First-principles data

We ran r2SCAN on Zn₃GaCu₂ in No. 115 and found that its volume is 15.4 Å³ per atom.
When Al₂In₂P₃As in No. 160 ((0001) in-plane biaxial strain of -1.5%) is calculated with optB86b-vdW, the volume is 23.3 Å³ per atom.
When Al₂Ga₄P₃As₃ in No. 115 is calculated with evGW@r2SCAN, the calculated smallest direct gap is 2.268 eV.
We ran PBEsol on AuNi₄ in No. 166 (P = 6 GPa) and found that its volume is 11.7 Å³ per atom.